Computed values

crystal & symmetry & method & result \\
\hline
TmPtAl & Pnma, orthorhombic & DFT-r2SCAN & bulk modulus K 129 GPa \\
LaMgCu$_{2}$Al & I$\bar{4}$m2, tetragonal & DFT-r2SCAN & minimum Cu–Cu interatomic distance 2.50 Å; closest Cu–Al contact distance 2.61 Å; closest Mg–Cu contact distance 2.61 Å; closest La–Cu contact distance 3.22 Å \\
gamma-S & P2/c & r2SCAN+rVV10 & energy separation ΔE to the next valence band 0.06 eV \\
BaSc$_{2}$Sb$_{2}$O & P4/mmm, tetragonal & r2SCAN+rVV10 & L* 66; color coordinate a* -2; CIE b* -3; chroma in the CIE L*a*b* colour space 4 \\
La$_{2}$CuAu & P2$_{1}$/m, monoclinic & DFT-r2SCAN & unscreened Drude plasma energy 3.50 eV; minimum unscreened ħω_p over polarizations 3.41 eV; lowest volume plasmon energy E$_{p}$ 4.68 eV; optical transparency window width ΔE above the plasmon 0.00 eV; quasi-static Q$_{LSPR}$ (−ε$_{1}$/ε$_{2}$) at 633 nm 0.76; solar absorptance α$_{s}$ (opaque) 37 % \\
Fe$_{3}$ZnAl$_{4}$ & P4/mmm, tetragonal & DFT-r2SCAN & L* 78; color coordinate a* 1; CIE b* -1; chroma in the CIE L*a*b* colour space 2 \\
AgAl(SeO$_{4}$)$_{2}$ & P$\bar{3}$, trigonal & DFT-r2SCAN & Pugh ratio (K/G) 1.53; longitudinal speed of sound 4.06 km/s; S-wave velocity V$_{S}$ 2.40 km/s; average sound speed v$_{avg}$ 2.66 km/s; Debye characteristic temperature 341 K; theoretical minimum κ$_{L}$ 0.91 W m⁻¹ K⁻¹ \\
NaNpO$_{3}$ & Cc, monoclinic & DFT-r2SCAN & electron DOS effective mass 7.3 m_e; conduction band effective density of states N$_{c}$ at 300 K 4.9e+20 cm^-3; E(next same-spin CB) − E(lowest CB) 0.00 eV; spin splitting between the conduction band edges 0.40 eV; m$_{h}$ 6.7 m_e; hole density-of-states effective mass 6.6 m_e \\
YRhPO & P4/nmm, tetragonal & DFT-r2SCAN & mean atomic volume 16 A^3/atom \\
Y$_{3}$VO$_{7}$ & C222$_{1}$, orthorhombic & DFT-r2SCAN & energy separation ΔE to the next valence band 0.13 eV \\
Sr$_{2}$AlO$_{4}$ & I4/mmm, tetragonal & DFT-r2SCAN & Curie temperature 212 K; mean-field transition temperature T$_{MF}$ 309 K; paramagnetic Curie–Weiss temperature 307 K; magnon bandwidth W 1100 meV \\
Y$_{3}$Sn$_{5}$Bi$_{2}$ & Cmmm, orthorhombic & r2SCAN+rVV10 & free-carrier plasma frequency 4.27 eV; v$_{F}$,rms 6.58 ×10⁵ m/s; ρλ 20.0 ×10⁻¹⁶ Ω m²; minimum plasma energy ħω_p 2.74 eV; maximum plasma energy ħω_p 5.30 eV; best-axis ρλ 14.0 ×10⁻¹⁶ Ω m² \\
Sr$_{5}$Ca$_{4}$Mg & P4/mmm, tetragonal & DFT-r2SCAN & principal EFG component V$_{zz}$ at the Mg site 0.07 ×10²¹ V/m²; EFG asymmetry parameter η at the Mg site 0.00; magnitude of the Mg quadrupole coupling constant 0.329 MHz; frequency of the uppermost Mg NQR line 0.099 MHz \\
Ni$_{5}$RhGa$_{2}$ & Pbam, orthorhombic & DFT-r2SCAN & ⟨V$_{Bader}$⟩(Ni) 11.2 Å^3; ⟨V$_{Bader}$⟩(Rh) 15.3 Å^3; ⟨V$_{Bader}$⟩(Ga) 10.9 Å^3 \\
Zr$_{4}$SnC$_{2}$ & Cmcm, orthorhombic & DFT-r2SCAN & closest Zr–C contact distance 2.30 Å; closest Zr–Sn contact distance 2.87 Å \\
La3Ga3Al2SnO14 & P321 & DFT-r2SCAN & in-plane electron effective mass m*$_{ab}$ 0.48 m_e; electron effective mass along c 0.46 m_e \\
SrMn$_{2}$Si$_{2}$ & I4/mmm, tetragonal & DFT-r2SCAN & reflectance at 450 nm 43 %; reflectance at 550 nm 55 %; reflectance at 633 nm 47 %; reflectance at 650 nm 46 % \\
YPt$_{9}$Al$_{2}$ & P4/mmm, tetragonal & DFT-r2SCAN & imaginary part of the interband dielectric function at 3 eV 16; imaginary part of the interband dielectric function at 5 eV 8.4 \\
CuCr$_{5}$Se$_{8}$ & F$\bar{4}$3m, cubic & DFT-r2SCAN & local magnetic moment on Cu -0.16 μ_B \\
CeFeW$_{3}$O$_{12}$ & P$\bar{1}$, triclinic & r2SCAN+U & net magnetization 0.051 T \\
Pt9Zn2Ga & P4/mmm & DFT-r2SCAN & reflectance trough wavelength 660 nm; reflectance at the dip 56 % \\
Nb$_{2}$Co$_{2}$InSb & I$\bar{4}$2d, tetragonal & r2SCAN shifted to the HSE06 gap & theoretical offset of the absorption onset above the band gap 0.20 eV; E$_{onset}$ (direct absorption, α = 10/μm) 1.73 eV; optical absorption coefficient for vertical transitions at a wavelength of 589 nm 41 per μm; ideal solar conversion efficiency of a 0.5 micron thick PV cell without phonon-assisted absorption 26.2 % \\
Ra$_{2}$N$_{2}$H & C2/c, monoclinic & DFT-HSE06 & theoretical band gap 0.0 eV \\
NbMo2Se2S4 & R3m & r2SCAN+rVV10 & mean atomic volume 19 A^3/atom \\
Ca$_{3}$PdBi$_{3}$ & C2/m, monoclinic & DFT-HSE06 & theoretical band gap 0.0 eV \\
TlFe(CO3)2 & R-3 & r2SCAN+U shifted to the HSE06 gap & static refractive index n(0) 1.91; optical dielectric constant 3.64; index of refraction n for 589 nm light 1.98; long-wavelength refractive-index anisotropy 0.201; birefringence Δn at 589 nm 0.226; V-number 14 \\
Al$_{2}$CrS$_{4}$ & P$\bar{1}$, triclinic & DFT-r2SCAN & theoretical minimum direct band gap 0.86 eV \\
Ti2Zn5Ge & Pbam & DFT-r2SCAN & L* 76; color coordinate a* -3; CIE b* 5; chroma in the CIE L*a*b* colour space 5 \\
DyAu2Si2 & I4/mmm & DFT-r2SCAN & bulk modulus K 129 GPa \\
Th$_{2}$BeC$_{2}$ & I4/mmm, tetragonal & DFT-r2SCAN & principal EFG component V$_{zz}$ at the Th site 66.1 ×10²¹ V/m²; EFG asymmetry parameter η at the Th site 0.00; magnitude of the Th quadrupole coupling constant 4971 MHz; frequency of the uppermost Th NQR line 1491 MHz; principal EFG component V$_{zz}$ at the Be site -1.07 ×10²¹ V/m²; EFG asymmetry parameter η at the Be site 0.00 \\
CsTlPbF$_{4}$ & I4mm, tetragonal & DFT-HSE06 & theoretical minimum direct band gap 4.04 eV; bandgap calculated with spin–orbit coupling (SOC) 3.63 eV; theoretical min. direct gap (incl. SOC) 3.65 eV \\
RhPtGe$_{2}$ & P2$_{1}$/m, monoclinic & DFT-r2SCAN & imaginary part of the interband dielectric function at 3 eV 15; imaginary part of the interband dielectric function at 5 eV 12 \\